Calculations on the recoil ejection of In from the surface of a-InGaZnO<sub>4</sub> with each replaced O exchanged for 2 F, 7.7 per nm², starting from the bare surface (kick along the outward normal to In, 2 In-O and 4 In-F bonds to the surface, 1.78 Å below the highest atom, 1.16 nm² cell at 0 K) with r2SCAN molecular dynamics (remark: not checked against measurements; may be off, as the trajectory didn't conserve energy well; a learned potential made the glass) yield an outward kinetic energy left to the InF3 once it has escaped (estimated after a recoil of 8.822 eV) of 0.35 eV.